Simulation summary

GaSiBO₅ (space group P1, no. 1) by DFT (r2SCAN) => volume 11 A^3/atom
Pt3Zn5Sn2 (space group P63mc) by DFT (r2SCAN) => volume 17 A^3/atom
TiNbMnNi (space group F4̄3m, no. 216) by DFT (r2SCAN) => volume 14 A^3/atom
ScVN₂ (space group Fd3̄m, no. 227) by DFT-PBEsol => volume 10 A^3/atom